DD-r2SCAN predicts that Pd_Hf in monoclinic HfO2 [P21/c, monoclinic] (μ_tot(q = 0) = 0 μB, μ_tot(q = -1) = 1 μB) (remark: from an extrapolated curve; such barriers missed their lab check, and real ones can be far lower) has a classical e⁻ capture barrier (CCD curve crossing, q_initial = 0) of 1.57 eV.